| Formula | Space group | Case | Functional | Remark | Result |
|---|---|---|---|---|---|
| reaction Rh(CH2CHCH)* → Rh* + CH2CHCH* on Al/Rh-terminated RhAl(110) precovered with 11.9 Al per nm² | - | simulation cell of 1.01 nm² in the surface plane | r2SCAN+rVV10//rev-vdW-DF2 | this method puts whole depositions too far uphill | reaction energy (each species adsorbed separately) -0.63 eV |
| methyl-terminated OSG (SiCOH) with Me/Si = 1.0 (Si22C22O33H66 cell) | - | reaction Si-CH3 + H2S → Si-SH + CH4 of one molecule with one Si-CH3 bond, in the product state for a single 1.85 Å bond selected for its low transition-state energy, attacked Si coordinated by 2 O and 2 C, leaving C by 3 H and 1 Si at 111°, 111° and 113° to that bond | r2SCAN+rVV10 | the glass is a bond-switching model | Bader charge of the attacked Si 3.02 e; Bader charge of the molecule's S -0.67 e |
| hydroxylated (001) face of monoclinic-phase HfO2 bearing 7.6 bridging OH groups per square nanometer | - | intact adsorbed HfCl4, adsorbed at an areal density of 0.95/nm² | r2SCAN on r2SCAN+rVV10 geometries | partly dissociated, with a bond stretched by over 18% | shift of the vacuum level by the adsorbate (relative to the adsorbate-free surface) 1.28 eV |
| In-Ga-O in the amorphous phase (In:Ga at. ratio 2:1) | - | O atom (neighbours In at 2.08 Å (which has 5 O), In at 2.13 Å (6 O), In at 2.27 Å (6 O), In at 2.47 Å (7 O)), non-defective cell, melt-quench realization 8, spectrum broadened by 1 eV, photon energies calibrated using the experimental ZnO peak | r2SCAN with a full core hole | not checked against measurements; a learned potential made the glass | peak cross-section of the O K-edge absorption (1st of 3 peaks) 1.09 Mb; peak cross-section of the O K-edge absorption (2nd of 3 peaks) 0.74 Mb; peak cross-section of the O K-edge absorption (3rd of 3 peaks) 0.38 Mb |
| amorphous In-Zn oxide (In:Zn = 1:1) | - | O atom (bonded to 3 In and 1 Zn at 2.06 to 2.16 Å), defect-free, quenched sample 5 | r2SCAN meta-GGA | such values missed their lab check; a learned potential made the glass | quadrupole coupling C_Q of ¹⁷O -3.43 MHz; field-gradient asymmetry η 0.50 |
| amorphous In-Zn oxide (In:Zn = 5:1) | - | O atom (bonded to 4 In at 2.10 to 2.39 Å), defect-free, quenched sample 3 | HSE06 on r2SCAN geometries | such values missed their lab check; a learned potential made the glass; the sign means little, as η is near 1 | quadrupole coupling C_Q of ¹⁷O -1.52 MHz |
| a single Ni adatom on monolayer WSe2 under 3% of biaxial tension | - | - | r2SCAN+rVV10 | this method missed its lab check on metal adatoms; one such structure, met by chance | adsorption energy from the free atom, once it has entered or rearranged the surface -3.155 eV |
| a-In–Ga–Zn–O with cation ratio In:Ga:Zn = 3:2:1 | - | 11 O atoms (those within 4 Å of the defect) at an O vacancy (charge 0; the missing O was bonded to 1 In, 2 Ga and 1 Zn; nearest metals In at 1.6 Å, Ga at 1.6 Å, Ga at 2.7 Å, Zn at 3.1 Å and Ga at 3.2 Å) | r2SCAN meta-GGA | not checked against measurements; a learned potential made the glass; the structure isn't a minimum in HSE06 | mean initial-state O 1s binding-energy shift (relative to the same atoms without the defect) -0.04 eV |
| c-silicon | - | S_Si-S_Si complex, charge +1, spin 1/2, about D3d symmetry, nucleus: Si with 4 Si at 2.35 to 2.37 Å, 5.91 Å from the atom with the most spin, mean of 12 alike | DD-PBE0 on HSE06 geometries | probably depends on the cell's size; sensitive to the k-mesh | net spin on the atom (in its Voronoi cell) 0.006 electrons |
| hydroxylated anatase TiO2(001) with 4.7 terminal OH groups per nm² | - | band of the torsion of OH bonded to Ti (mixed with the bend of OH bonded to Ti; the higher in wavenumber of 2 such; one mode per cell), lateral cell size 1.3 nm² | r2SCAN+rVV10 | such values missed their lab check in r2SCAN+rVV10; the real surface's full reconstruction is left out | harmonic wavenumber 1015 cm-1; harmonic wavenumber with D in place of H 745 cm-1 |
| α-gallium(III) nitride | - | H_i-Li_Ga complex, most favourable atomic arrangement for each defect charge | DD-r2SCAN | not checked against measurements | relaxation volume (charge -1, Fermi level at the valence band top) 3.7 Å³; relaxation volume (charge -1, Fermi level at the conduction band bottom) -2.3 Å³; slope of the formation energy with tensile biaxial strain in the (001) plane (charge -1, Fermi level at the valence band top) -43 meV/%; slope of the formation energy with tensile strain under uniaxial stress along [100] (charge -1, Fermi level at the valence band top) -14 meV/% |
| F-decorated V_N near the interface of h-BN on 1L WSe2 | - | 1.9 Å into the h-BN from interface 1 | r2SCAN+rVV10 | one site in one model; includes a wider rearrangement of the stack; its depth differs with its charge; not checked against measurements | binding energy (positive if bound) relative to interstitial F 3.3 Å into the h-BN (Fermi level at the VBM of monolayer WSe2) 3.09 eV; binding energy (positive if bound) relative to interstitial F 3.3 Å into the h-BN (Fermi level at mid-gap of monolayer WSe2) 3.09 eV; binding energy (positive if bound) relative to interstitial F 3.3 Å into the h-BN (Fermi level at the CBM of monolayer WSe2) 3.09 eV |
| cubic scandium trialuminide (Al3Sc) | Pm-3m | one Br atom captured by the Al monovacancy, 4 Sc and 8 Al around the Br atom, energy to form the vacancy counted, Br2 gas as the Br source, removed Al placed in a pure Al reservoir | r2SCAN meta-GGA | not checked against measurements | solution energy (without zero-point energy) 2.08 eV; solution energy (with zero-point energy) 2.09 eV |
| monoclinic BiSbTe3 | P2/m | Sr_Bi defect, chemically ordered alloy | HSE06 hybrid DFT | this method missed its lab check | highest stable charge 0.00 e; lowest stable charge -1 e |
| Ru(0001), with a full layer of H in fcc hollows | - | C atom (in C12H31MoN4, which has no bond to the surface; bonded to 3 H and N; C-N 1.45 Å) of reacted Mo(NtBu)2(NMe2)2 (turned into C12H31MoN4 (with H from the slab, with no bond to the surface)), coverage 0.63 per nm² | r2SCAN+rVV10 | other products may be lower | shortest bond length C-H 1.09 Å; longest bond length C-H 1.10 Å; height above the adsorbate-free surface's top heavy atom 3.7 Å |
| zinc-blende GaAs | F-43m | C on As's site next to Se on As's site, charge 0 | r2SCAN meta-GGA | - | Bader charge of As (mean over 4 atoms 5.2 Å from the defect's centre) -0.68 e; Bader charge of Ga (mean over 2 atoms 5.8 Å from the defect's centre) 0.66 e; Bader charge of As (one atom 5.9 Å from the defect's centre) -0.67 e; Bader charge of Ga (mean over 2 atoms 6.4 Å from the defect's centre) 0.66 e |
| otherwise clean (110)-oriented InAs surface | - | reaction AsH2C(CH3)3(g) + Cl* → AsHC(CH3)3* + HCl(g) (exchange with a surface group; the molecule's H atom bonds to the surface group's Cl atom, and the rest of the molecule stays on the surface) at a surface In atom, adjacent As-H group, surface supercell of 1.57 nm² | RPBE//r2SCAN+rVV10 | not checked against measurements | adsorption energy before reaction (negative if bound) -0.16 eV; reaction energy (from the separated reactants to the separated products) 1.01 eV |
| dissociation of adsorbed MoOCl4 into adsorbed MoOCl3 and Cl on Al-precovered Mo(321) (5.4 Al atoms per nm²) | - | simulation cell of 1.11 nm² in the surface plane | rev-vdW-DF2 | this method missed its lab check on clean surfaces' barriers | energy of the transition state relative to the gas-phase reactant -5.18 eV; energy of the transition state less that on the clean surface, both relative to the gas 1.61 eV |
| the reaction CH3CH2I* → CH2CH2I* + H* on Ir(111) precovered with 1.9 (Cp) per nm² | - | 1.61 nm² cell | harmonic transition-state theory on RPBE//rev-vdW-DF2 | the layer has a lower arrangement that the search missed; further bonds break past the saddle | log10 of the backward rate constant in s⁻¹ (300 °C, per site at unit coverages) 12.7 |
| SiH2I2 adsorbed on Ni/Si-terminated NiSi(111) precovered with 1.9 Me-amd per nm² | - | 1.54 nm² cell, Me-amd: N,N'-dimethylacetamidinate | rev-vdW-DF2 | this method missed its lab check on clean surfaces; a pose with a barely broken bond is lower; an adsorbed state may be short-lived; it may split as it lands; the search may have missed a lower arrangement of the layer | adsorption energy (negative if bound) -0.66 eV |
| amorphous InGaZnO4 (a-InGaZnO4) | - | O atom (bonded to 1 In, 1 Ga and 1 Zn; 2.79 Å from the defect) at an O vacancy with one H 2.2 Å away (charge -1; as H on metal; the missing O was bonded to 1 Ga and 2 Zn; the metals nearest to the vacant site are Zn at 1.6 Å, Ga at 1.7 Å, Zn at 1.7 Å, Zn at 2.7 Å and Zn at 3.3 Å) | HSE06 on r2SCAN geometries | such values missed their lab check; a learned potential made the glass; it may ionize in a larger cell; metals trap two of the electrons, and in HSE06 such forms are almost never as stable as charge +1 | quadrupole coupling C_Q of ¹⁷O 4.00 MHz |
| trigonal divanadium nitride (V2N) | P-31m | one B atom captured by the V monovacancy | r2SCAN+rVV10 on rescaled r2SCAN geometries | not checked against measurements; the lowest interstitial has a host atom off its site, which may take a high barrier to reach; in the undisturbed crystal it would dissolve less, bind to vacancies more strongly and perhaps move faster | log10 of the vacancies per host atom needed to trap half of the B (100 °C) -5.7; log10 of the vacancies per host atom needed to trap half of the B (400 °C) -3.6; log10 of the vacancies per host atom needed to trap half of the B (800 °C) -2.6 |
| Cl impurity at the Sigma 3 (111) symmetric tilt boundary about [1-10] in bcc W | - | 1 solute atom per 0.70 nm² | GGA-PBEsol | only its sign in r2SCAN was checked against measurements | Rice-Wang change in the work of separation per solute atom (negative if embrittling) (solute at its most stable site on either fracture surface) -4.43 eV |
| amorphous In-Ga-Zn oxide (In:Ga:Zn = 1:4:1) | - | Ga atom (with a share of the trapped electrons; neighbours O at 1.96, 1.96 and 1.96 Å; nearest metal In at 2.67 Å; 1.53 Å from the defect) at an O vacancy with one H 2.0 Å away (charge -1; as H on metal; the missing O was bonded to 1 In and 2 Ga; the metals nearest to the vacant site are Ga at 1.5 Å, In at 1.6 Å, Ga at 2.3 Å, Ga at 3.3 Å and Zn at 3.6 Å) | LAK on r2SCAN geometries | such values missed their lab check; a learned potential made the glass; metals trap two of the electrons, and in HSE06 such forms are almost never as stable as charge +1 | quadrupole coupling C_Q of ⁷¹Ga -18.6 MHz; field-gradient asymmetry η 0.28 |
| perovskite GdScO3 | - | (110) film at -2% biaxial strain, space group Pnma, pseudocubic axes a ≤ b, single domain at 0 K and fixed strain | DFT-LDA | not checked against measurements | lowest principal static permittivity 21.7; middle principal static permittivity 24.8; highest principal static permittivity 25.9 |
| amorphous Ga2O3 | - | O atom (bonded to 3 Ga; 3.26 Å from the defect) at interstitial H (charge -1; as H on metal; nearest metals Ga at 1.5 Å, Ga at 2.6 Å, Ga at 2.6 Å, Ga at 2.7 Å and Ga at 3.4 Å) | LAK on r2SCAN geometries | such values missed their lab check; a learned potential made the glass; usually not the lowest form at this charge | quadrupole coupling C_Q of ¹⁷O 4.80 MHz |
| (0001) face of 4H-SiC fully covered with OH, one on each surface Si atom | - | ordered monolayer of the aminosilane C10H12F5NSi (O-H* + R-SiMe2(NMe2) → O-SiMe2R* + HNMe2, R = pentafluorophenyl), 3.05 × 10¹⁴ molecules/cm², 2 per cell | rev-vdW-DF2 | on the hexagonally stacked one of this polytype's two terraces | mean number of bonds to the surface 1 per molecule; mean bond length from the molecule's Si to the surface's O 1.69 Å |
| baddeleyite (zirconium oxide) | - | Ag_Zr defect, total magnetization (μB): 0 for q = -1, 1 for q = -2 | r2SCAN meta-GGA | the host also self-traps holes; such energies were too low in their lab check | vertical emission energy if radiative (hole capture at charge -2) 0.59 eV; vertical photoionization energy (hole release from charge -1) 2.61 eV |
| amorphous SiOCN with 11 at.% H (Si40O40N18C10H14 model) | - | reaction Si-C + HBr → Si-Br + H-C of one molecule with one Si-C bond, one typical site, d(Si–C) = 1.86 Å, ∠Si–C–X = 109°, 110° and 112° to this bond, attacked Si coordination 2 O + 1 N + 1 C, leaving C coordination 2 H + 2 Si | transition-state theory on r2SCAN+rVV10 | not checked against measurements; the glass is a bond-switching model; the highest of 2 saddles; a higher saddle may lie on the way; no tunnelling or back reaction | log10 of the prefactor in s⁻¹ (including the zero-point term, 900 °C) 12.1 |
| a shorted capacitor of polar (Pca21) Hf0.5Zr0.5O2 (001) on Ti-ended TiN(111) and under Pd(111) | - | 8 cation planes thick, ordered alloy, rock-salt TiN and fcc Pd strained to fit the film, abrupt single-domain model, polarization counted from cubic fluorite, polarized away from the top interface | r2SCAN+rVV10 | not checked against measurements; the film became distorted at an interface | mean out-of-plane polar cation-anion offset in the bulk 0.29 Å |
| rhombohedral lanthanum aluminum oxide | R-3c | H_i-v_Al complex, in the q = -2 charge state | r2SCAN meta-GGA | such values missed their lab check | initial-state O 1s binding-energy shift from the perfect crystal (one atom 1.4 Å from the defect's centre) 0.88 eV; initial-state O 1s binding-energy shift from the perfect crystal (mean over 2 atoms 2.0 Å from the defect's centre) -0.86 eV; initial-state O 1s binding-energy shift from the perfect crystal (mean over 2 atoms 2.1 Å from the defect's centre) -0.93 eV; initial-state O 1s binding-energy shift from the perfect crystal (one atom 2.5 Å from the defect's centre) -0.87 eV |
| V_N–H pair near the Si3N4/GaN heterointerface on the polar faces | - | in the GaN, 3.9 Å away from interface 1 with Si3N4, gallium face (0001) | TASK | one site in one model; the passivant doesn't stay bonded at the defect; the same calculation in HSE06 missed its lab check | transition level above valence band of GaN (+2/0) 1.64 eV |